Computed values

| Compound | System | Functional | Remark | log₁₀ of the uptake-rate ratio of oxidized Ru to SiO$_{2}$ at 150 °C | log₁₀ of the uptake-rate ratio of oxidized Ru to SiO$_{2}$ at 250 °C | log₁₀ of the uptake-rate ratio of oxidized Ru to SiO$_{2}$ at 350 °C |
|---|---|---|---|---|---|---|
| disordered RuO2 layer on Ru(0001), with 3.8 OH per nm² (a model of ruthenium's native oxide) versus amorphous SiO2 with 4.1 OH per nm² | initial uptake of bis(tert-butylimido)bis(dimethylamido)molybdenum with no inhibitor, precursor at 10 Pa | transition-state theory on optB88-vdW//r2SCAN+rVV10 (no better than guessing on published processes) | r2SCAN+rVV10 missed its lab check on sticking probabilities; first steps on ideal surfaces, not a film's selectivity; one patch of a glass that a learned potential made; the slab has a lower form; this approach missed its lab check on selectivity; uptake on SiO2 may be too high; uptake on oxidised Ru may be too high | 0.0 | 0.0 | 0.0 |